Simulation summary

DD-PBE0 on r2SCAN geometries gives an extra Bi atom in porous organosilicate glass (SiCOH) with two methyl groups to three Si (charge 0, mean over cells' lowest sites) (remark: not checked against measurements; the glass is a bond-switching model) an E_sol (ref. free Bi atom) of 0.03 eV.
PBEsol on HSE06 geometries predicts that N on O's site next to interstitial Cu in monoclinic HfO2 in P21/c (charge +1, spin 1/2, on the O site with 3 Hf at a mean 2.08 Å, about C1 symmetry, nucleus: Cu with 1 N at 1.90 Å, 3 O at 1.94 to 1.95 Å and 2 Hf at 2.52 to 2.54 Å, part of the defect and with the most spin) (remark: transition-metal guests' couplings missed their lab check; much of the isotropic part may be the PAW potential's error; the orbital term is left out, and may be large) has a copper-63 isotropic hyperfine parameter of -94.1 MHz.
HSE06 on r2SCAN geometries predicts that an O atom (bonded to 3 In and 1 Ga; 3.83 Å from the defect) at interstitial H (charge -1; as a hydroxyl; nearest metals Ga at 2.6 Å, In at 2.7 Å, In at 2.9 Å, In at 2.9 Å and Ga at 2.9 Å) in amorphous In-Ga oxide (In:Ga = 1:1) (remark: such values missed their lab check; a learned potential made the glass; metals trap two of the electrons, and in HSE06 such forms are almost never as stable as charge +1) has a ¹⁷O QCC (C_Q) of -1.50 MHz.
r2SCAN meta-GGA gives interstitial H next to a vacancy of Au in Au in Fm-3m (remark: not checked against measurements) a relative formation energy of H (most stable site = 0) of 0.19 eV.
rev-vdW-DF2 gives the reaction SiH3Cl* → SiH3* + Cl* on Si-terminated tetragonal MoSi2(112) precovered with 4.0 N(CH3)2 per nm² (1.24 nm² cell) (remark: not checked against measurements; an adsorbed state may be short-lived) a reaction energy E_rxn, non-interacting separate adsorbates of -0.56 eV.
HSE06 on r2SCAN geometries predicts that a Ga atom (neighbours O at 1.85, 1.88 and 1.92 Å; H at 1.93 Å; nearest metal Ga at 2.59 Å; 1.86 Å from the defect) with the most spin in its sphere at an O vacancy holding one H (charge 0; as H on metal; the missing O was bonded to 3 Ga; nearest metals Ga at 1.7 Å, Ga at 1.9 Å, Ga at 2.2 Å, Ga at 3.0 Å and Zn at 3.4 Å) in amorphous InGaZnO4 (cooled at 3 K/ps) (remark: a learned potential made the glass; this form is never the stable one in HSE06) has a s-channel spin population in the atom's projector augmented-wave sphere of 0.076 electrons, a p component of the local spin magnetization in the PAW sphere of 0.075 electrons and an on-site d spin population (PAW sphere) of 0.014 electrons.
optB88-vdW on rev-vdW-DF2 geometries predicts that an ordered monolayer of the carboxylic acid C12H22O2 (R-COOH → RCOO* + ½ H2, R = undec-10-enyl) on adsorbate-free Mo(110) surface (remark: this kind of calculation missed its lab check; at one density or more, a carboxylate has bent over, and binds through its carbon too) has a most stable coverage by energy per molecule (among 3.58, 4.09 and 4.77) of 3.58 molecules/nm².
transition-state theory on rev-vdW-DF2 predicts that an adsorbed Zn monomer on fully Cl-capped Si(111) (one Cl per topmost Si) (remark: the same calculation in r2SCAN+rVV10 missed its lab check on barriers; a barrier under about 0.01 eV isn't resolved; the prefactor is assumed, and may be tenfold off; only a scale, as the barrier is under 3 kT) has a hopping rate per path in the easiest direction at 25 °C of 4.7e+12 s⁻¹, a hopping rate per path in the easiest direction at 100 °C of 6.3e+12 s⁻¹, a hopping rate per path in the easiest direction at 250 °C of 9.3e+12 s⁻¹ and a hopping rate per path in the easiest direction at 400 °C of 1.2e+13 s⁻¹.
harmonic transition-state theory on rev-vdW-DF2 predicts that Hf(CH₃)₂* dissociation into Hf(CH₃)* and CH₃* on the Hf/N-terminated HfN(100) surface (remark: this method missed its lab check on barriers) has a base-10 logarithm of the forward reaction rate constant in s⁻¹ at 200 °C of -1.3, a base-10 logarithm of the forward reaction rate constant in s⁻¹ at 300 °C of 1.2, a base-10 logarithm of the forward reaction rate constant in s⁻¹ at 400 °C of 3.0 and a log10 of the reverse rate constant in s⁻¹ at 300 °C, per site at unit coverages of 8.4.
r2SCAN meta-GGA predicts that a nitrogen dangling bond with two Si neighbours and one Ga neighbour plus an added F atom, near the interface of Si₃N₄ grown on the polar faces of Al₀.₂₅Ga₀.₇₅N (interface 1, a-Si₃N₄ on the metal face of Al₀.₂₅Ga₀.₇₅N(0001), 1.3 Å into the Si₃N₄) (remark: one site in one model; one charge is only metastable; the glass itself may hold the carrier; a lower structure may be missing; the passivant also bonds to other atoms; the passivant doesn't stay bonded at the defect; the defect moves or rebonds away from this site; the same calculation in HSE06 missed its lab check) has a Fermi level position above the Al₀.₂₅Ga₀.₇₅N VBM where the stable charge state changes between 0 and -1 of -0.35 eV.
ωB97X-D3(BJ) predicts that the exit-channel complex of the gas-phase protolysis Sn(N(CH₃)₂)4 + HI ⟶ Sn(N(CH₃)₂)3I + HN(CH₃)₂ (in the singlet electronic state) has an entropy with respect to the infinitely separated reactants (298 K, 1 bar) of -148.1 J/(mol K) and a sum of Hirshfeld charges on the atoms of the first reactant of 0.05 e.
harmonic transition-state theory on r2SCAN+rVV10//rev-vdW-DF2 predicts that Al(N(CH₃)₂)3(ads) + ZrF₄(ads) → Al(N(CH₃)₂)3F(ads) + ZrF₃(ads) on Al-terminated D0₂₃-ZrAl₃(110) (remark: the same calculation in rev-vdW-DF2 missed its lab check on barriers) has a log10 of the forward rate constant in s⁻¹ at 200 °C, per site at unit coverages of -4.2, a log10 of the forward rate constant in s⁻¹ at 300 °C, per site at unit coverages of -1.1, a log10 of the forward rate constant in s⁻¹ at 400 °C, per site at unit coverages of 1.2 and a log10 of the reverse rate constant in s⁻¹ at 300 °C, per site at unit coverages of 8.1.
PBEsol on HSE06 geometries gives manganese at the silicon position in zinc-blende SiGe (an ordered alloy, charge 0, spin 3/2, about C3v symmetry, nucleus: Mn with 4 Ge at 2.45 to 2.51 Å, part of the defect and with the most spin) (remark: may be spin-contaminated; sensitive to the k-mesh) a spin density integrated over the atom's Voronoi cell of 3.692 electrons.
r2SCAN+rVV10 predicts that CF₂ on the clean TiO₂-terminated tetragonal SrTiO₃(001) surface (not dissociated, surface concentration 0.83E14 cm-2) (remark: the real surface's reconstruction is left out; at best metastable, as a reacted form is lower in r2SCAN+rVV10) has a distortion energy of the surface on adsorption of 1.01 eV, a molecular deformation energy on adsorption of 0.20 eV, an interaction energy between the deformed adsorbate and the deformed surface of -3.46 eV, a nonlocal vdW term of the adsorption energy of -0.19 eV, a zero-point energy change upon adsorption (ΔZPE) of 0.10 eV and a highest-frequency harmonic mode of the adsorbate of 1100 cm^-1.
r2SCAN on HSE06 geometries gives a complex of the oxygen self-interstitial and hafnium at the silicon position in alpha-quartz silicon dioxide (charge +2, spin 1, about C1 symmetry, nucleus: O with 1 O at 1.22 Å and 1 Si at 1.90 Å, 1.22 Å from the atom with the most spin) a ¹⁷O quadrupolar coupling constant CQ of -10.2 MHz and a spin density integrated over the atom's Voronoi cell of 0.696 electrons.
r2SCAN+rVV10 gives the reaction B(C2H5)3(g) + H* → B(C2H5)2* + C2H6(g) (exchange with a surface group; the molecule's C atom bonds to the surface group's H atom, and the rest of the molecule stays on the surface) at a surface N atom on H-covered GaN(000-1) (H on three top atoms in four, 1.05 nm² cell) (remark: not checked against measurements) a reaction energy with both reactants and products at infinite separation of -0.96 eV, a reaction energy from separated reactants to adsorbed products, before desorption of -1.28 eV and a desorption energy E_des (gaseous product) of 0.32 eV.
r2SCAN-D4/SMD//B3LYP-D4 predicts that the aqueous-phase reaction between HCl and ZrF₃(OSi(OH)₃) producing Si(OH)₄ and ZrF₃Cl (in pure water, 1 M undissociated molecules, continuum solvation only) (remark: checked against only a few measurements) has a ΔG of reaction (25 °C) of -14.7 kJ mol⁻¹.
PBEsol on r2SCAN geometries gives ruthenium diffusion by exchange with a vacancy in iridium monosilicide (IrSi) in Pnma (Ir-substitutional, in a pair with V_Ir, axes chosen so that c > a > b) (remark: the same calculation in r2SCAN missed its lab check; an upper bound) a diffusion activation energy at constant vacancy concentration of 2.92 eV.
HSE06 on r2SCAN geometries gives a Ga atom (bonded to 4 O; 3.89 Å from the defect) at an O vacancy with one H 3.7 Å away (charge -1; as H on metal; the missing O was bonded to 1 In, 1 Ga and 1 Zn; the metals nearest to the vacant site are In at 2.2 Å, In at 2.6 Å, Ga at 3.3 Å, Zn at 3.6 Å and Ga at 3.8 Å) in amorphous In-Ga-Zn-O (In:Ga:Zn = 2:1:1) (remark: such values missed their lab check; a learned potential made the glass; it may ionize in a larger cell; metals trap two of the electrons, and in HSE06 such forms are almost never as stable as charge +1; includes a lasting rearrangement of the glass) a ⁷¹Ga quadrupolar coupling constant C_Q of -20.3 MHz.
r2SCAN+rVV10 predicts that the etch step (*N)SiF3 + HF(g) + NH3(g) → *NH + NH3(g) + SiF4(g) (HF breaking the last Si-N back bond, with NH3 as the proton's relay; once the site has reacted with 2 HF) on amorphous Si₃N₄ functionalized with NH₂ (4.3/nm²) and NH (4.3/nm²) (reacting Si initially has nearest neighbors F at 1.58, 1.58 and 1.58 Å and N at 1.67 Å and loses its bond to the one at 1.67 Å, 1.16 nm² cell) (remark: one patch of a glass that a learned potential made; one site of one small amorphous model; the surface is metastable, as it has a lower form) has a zero-point correction to the activation barrier (from an intermediate) of -0.12 eV, a ΔZPE (separated reactants → TS) of 0.12 eV and a zero-point correction ΔE_ZPE to the adsorption energy of the co-adsorbed reactant pair of 0.14 eV.
r2SCAN+rVV10 predicts that one HF molecule in GeS₂ (amorphous) (at one cell's bottleneck, in a ring of 8 Ge and 8 S atoms, centred 2.41 Å from the nearest atom of the undisturbed glass, closest contact H to S 1.97 Å) (remark: a learned potential made the glass) has a hop length of 3.2 Å, a maximum net displacement of a glass atom in the jump over the barrier of 0.4 Å, an ETS − E(shallower site) for that single hop at coarser settings of 0.08 eV and an ETS − E(deeper site) for that single hop at coarser settings of 0.24 eV.
rev-vdW-DF2 gives EtOH adsorbed on bare WC(0001), ending in W (coverage 1.14 per nm², intact) a shortest bond length between an O atom of the adsorbate and an W atom of the surface of 2.27 Å.
r2SCAN meta-GGA gives the 16 O atoms (those within 4 Å of the defect) at an O vacancy holding two H (charge 0; as two H on metals; the missing O was bonded to 2 In and 2 Ga; nearest metals Ga at 2.2 Å, In at 2.3 Å, In at 2.4 Å, Ga at 2.5 Å and In at 3.4 Å) in amorphous In-Ga-Zn-O (In:Ga:Zn = 2:3:1) (remark: not checked against measurements; a learned potential made the glass) an average defect-induced change in the initial-state O 1s binding energy of the same atoms of -0.06 eV.
DD-r2SCAN predicts that a complex of chlorine at the carbon position and arsenic at the silicon position in 4H-silicon carbide (energetically preferred configuration in each charge state) (remark: its two charges lie on unlike sites or axes; not checked against measurements) has a (+/2+) level relative to the valence band maximum of 2.37 eV, a pressure coefficient of the energy separation from the VBM up to the (+2/+1) level of 6 meV/GPa and a d[EC − ε(+2/+1)]/dP of -3 meV/GPa.
DD-RSH-CAM gives lithium at the gallium position in luzonite-type Ga₃AlAs₄ (ordered alloy) a shortest Li–As bond length, q = 0 of 2.44 Å, a magnitude of the Li displacement from its lattice site for defect charge 0 of 0.05 Å, a shortest Li–As bond length, q = -1 of 2.39 Å, a magnitude of the Li displacement from its lattice site for defect charge -1 of 0.04 Å, a shortest Li–As bond length, q = -2 of 2.42 Å and a magnitude of the Li displacement from its lattice site for defect charge -2 of 0.01 Å.
r2SCAN meta-GGA gives a complex of strontium at the lanthanum position and aluminum at the lanthanum position in hexagonal lanthana (charge -1, atom: O with 1 Al at 1.79 Å, 2 La at 2.49 to 2.50 Å and 1 Sr at 2.79 Å, 1.8 Å from the defect) an O Bader charge q (ground state) of -1.54 e and a change in O Bader charge relative to the perfect crystal of -0.18 e.
r2SCAN+rVV10 predicts that a parallel bilayer of GaSe with its upper layer shifted 1/6 of the cell's long diagonal from AbbA AbbA stacking (at +2% biaxial strain, sites lettered from the bottom, anions in capitals, AbbA BccB is at 1/3) (remark: not checked against measurements) has a ΔE vs. AbbA BccB stacking of 46.40 meV per unit cell, a d_int (distance between the layers' facing atomic planes) of 3.667 Å and an out-of-plane potential difference (top minus bottom, in vacuum) of -2.4 mV.
LAK with a full core hole on r2SCAN geometries gives an O atom (neighbours Ga at 1.87 Å (which has 4 O), Ga at 1.93 Å (4 O), Ga at 2.01 Å (4 O); 1.69 Å from the defect) at an O vacancy (charge +2; the missing O was bonded to 3 Ga; nearest metals Ga at 1.7 Å, Ga at 2.1 Å, Ga at 2.2 Å, Ga at 2.4 Å and Ga at 3.2 Å) in In-Ga-O in the amorphous phase (In:Ga at. ratio 1:5) (1 eV line broadening, absolute energy scale set by the measured peak of ZnO) (remark: not checked against measurements; a learned potential made the glass) an O K-edge absorption intensity at the top of peak 1 of 3 (as a cross section) of 1.56 Mb, a σ_abs at O K-edge peak 2 of 3 of 0.72 Mb and an O K-edge XAS peak height (absolute cross section, 3rd of 3 peaks) of 0.46 Mb.
r2SCAN on HSE06 geometries predicts that osmium at the magnesium position in magnesia (MgO) in Fm3̄m (charge +1, spin 1/2, about D4h symmetry, nucleus: Mg with 6 O at 2.07 to 2.13 Å, 3.02 Å from the atom with the most spin, mean of 4 alike) (remark: the isotropic part lacks core polarization) has a ²⁵Mg isotropic hyperfine coupling constant of -1.62 MHz and an anisotropic ²⁵Mg hyperfine coupling constant b (A∥ = a + 2b) of -0.17 MHz.
DD-PBE0 on HSE06 geometries predicts that a complex of interstitial fluorine and gallium at the indium position in bixbyite indium(III) oxide (charge 0, spin 1/2, on the In site with 6 O at a mean 2.18 Å, about C1 symmetry, nucleus: In with 6 O at 2.13 to 2.24 Å, 3.47 Å from the atom with the most spin) (remark: the isotropic part lacks core polarization) has an indium-115 isotropic HFC constant of -17.2 MHz and a b(¹¹⁵In) (A∥ = a + 2b) of -0.54 MHz.
TASK on r2SCAN geometries gives Si₃Ge (space group P-4m2) in which Bi replaces 3.12% of the Ge atoms (3.8×10²⁰ cm⁻³) (ordered alloy, neutral dopants in a periodic supercell, undoped r2SCAN lattice parameters, without SOC) (remark: not checked against measurements) a Fermi level position above the conduction band edge of the undoped host in the rigid-band approximation (RBA) at the same electron count of 0.347 eV and a g(EF) of the undoped host in the rigid-band model at equal electron concentration of 2.8e+21 per eV per cm³.
binary-encounter-Bethe (BEB) theory on G0W0 levels//ωB97X-D3(BJ) gives gaseous Mo(PhEt)(CO) (name: carbonyl(ethylbenzene)molybdenum) (remark: not checked against measurements) an electron-impact TICS at 8 eV of 1.16 Å², an electron-impact TICS at 10 eV of 2.79 Å², an electron-impact TICS at 12 eV of 4.63 Å², an electron-impact TICS at 15 eV of 8.18 Å², an electron-impact TICS at 20 eV of 14.8 Å² and an electron-impact TICS at 30 eV of 23.8 Å².